DFT results

1. Ba2Ag3In6 (P-62m): PET-OMAD-S (machine-learned potential) B_0 45 GPa
2. Zn₃Cd₂S₂Se₃ (No. 160): PET-OMAD-S (machine-learned potential) B_0 61 GPa
3. NiRu₃Zr₂SiGe₂ (No. 6): PBEsol B_0 194 GPa
4. Zn2Cd4S5Se (P1): r2SCAN B_0 64 GPa
5. GaAlNi₄TiSc (No. 44): SevenNet-0 (machine-learned potential) B_0 137 GPa
6. Al₆ZnMgEu₂ (No. 21): HSE06 B_0 54 GPa
7. BiSr₃S₄ (No. 139): MACE-MPA-0 (machine-learned potential) B_0 50 GPa
8. Sr2MnReSi2 (P-4m2): r2SCAN B_0 27 GPa
9. LaIrAs2 (R-3m): PET-OMat-S (machine-learned potential) B_0 115 GPa
10. AcNaPo₂ (No. 166): PET-MAD-S 1.6 (machine-learned potential) B_0 22 GPa
11. Sn₂Ca (No. 166): PBEsol B_0 40 GPa
12. InAu₂La₃Mg₃ (No. 189): MACE-MPA-0 (machine-learned potential) B_0 55 GPa